Computed values

ScLu<sub>2</sub>Mg<sub>3</sub>N<sub>3</sub>O<sub>3</sub> [C2/m] | SevenNet-l3i5 (machine-learned potential) | formation enthalpy -2.23 eV per atom
InGaTe2, sheet | HSE03 (remark: doubtful) | EA 3.90 eV
Ni<sub>2</sub>Co<sub>5</sub>Mn<sub>3</sub> [P4/mmm] | DFT-LDA (remark: not the ground state) | DOS within ~0.4 eV of E<sub>F</sub> 1.571 states/eV per atom | spin polarization near the Fermi level -7.40 % | largest single-site spin moment (m<sub>max</sub>) 1.568 μ_B
Ge<sub>2</sub>Sb<sub>2</sub>SeTe<sub>4</sub> [Cm], lead atom occupying an antimony lattice site (next to 2 Se and 4 Te), sublattice concentration 1/8 | SOGGA11 (remark: doubtful: it includes the strain energy of another functional's geometry) | substitution energy -0.55 eV
SrBiSe2F, Si substituting for Bi in a sheet, 1 in 4 | optPBE-vdW (remark: doubtful: the moment doesn't fit the electron count, so bands are partly filled on this k-mesh) | theoretical HOMO-LUMO energy gap ΔE<sub>HL</sub> 0.000 eV
stannite SnHgCu<sub>2</sub>Te<sub>4</sub>, selenium atom occupying a tellurium lattice site, sublattice concentration 1/16 | DFT (r2SCAN) | substitution energy -0.19 eV
TiW [Pmmn], neutral W vacancy (next to 4 Ti and 4 W), 32-atom cell | OFR2 | DOS within ~0.4 eV of E<sub>F</sub> 1.175 states/eV per atom
InS, tin atom occupying an indium lattice site in a sheet, sublattice concentration 1/18 | DFT (PBEsol) | substitution energy 1.22 eV